Simulation summary

According to PET-MAD-S 1.6+D3(BJ) (machine-learned potential), SiH₂F₂ (C2/c) has a volume of 12.7 Å³/atom.

According to WC, Cs₃NiO₂ (P4₂/mnm) has a density of states within about 0.4 eV of the Fermi level of 0.467 states/eV per atom, a spin polarisation near the Fermi level of -98.25 % and a largest spin moment on one atom of 0.777 μB.

According to revTPSS, Ba₂ScBiZr₂O₉ (Cmmm) (remark: doubtful: it includes the strain energy of another functional's geometry) has an energy of formation of -2.94 eV/atom.

At the r2SCAN level, CrHfF₆ (I4/mmm) (under an applied pressure of 3 GPa) shows a largest spin moment on one atom of 3.096 μB.

According to SCAN, Zr5TaSi4 (P4/m) has a density of states within about 0.2 eV of the Fermi level of 0.599 states/eV per atom.

At the HSE06 level, CaMg₅As₄ (P3̄m1) (+2% biaxial strain in (0001), no Poisson relaxation) shows a mean electron mass of 0.34 m_e.

According to PBEsol, chalcopyrite CuAlSe2 (I-42d) has a lattice constant a of 5.554 Å, a lattice constant c of 11.03 Å, a density of 4.852 g/cm³ and a mean distance to the nearest neighbour of 2.395 Å. In the lab, CuAlSe2 (I-42d) shows a = 5.617, c = 10.92 Å (chalcopyrite, 298 K) and a density of 4.7 g/cm³ (chalcopyrite).

At the r2SCAN level, Hf2N2Se (P63/mmc) (-1.6% biaxial strain in the (0001) plane) shows a theoretical smallest direct gap of 2.333 eV.

According to HSE06, YPdAl5 (P4/mmm) (+1% uniaxial strain along [100], other dimensions held) has a theoretical band gap of 0.00 eV.

According to HSE06, AlGaTe3 (Pmm2) has a density of 4.899 g/cm³, a mean distance to the nearest neighbour of 2.596 Å, a lattice constant a of 4.187 Å, a lattice constant b of 12.68 Å, a lattice constant c of 6.125 Å and a mean distance from the Te site to its first shell of neighbours of 2.640 Å.

According to rSCAN, Hf₃Ti₂Se₇Te₃ (P3m1) has a density of states within about 0.4 eV of the Fermi level of 0.307 states/eV per atom.

According to r2SCAN+D3(BJ), C₄Se₆ (P2₁/c) (remark: doubtful: it relaxed to a cell whose proportions differ from the given one's by over 8%) has a theoretical smallest direct gap of 1.351 eV.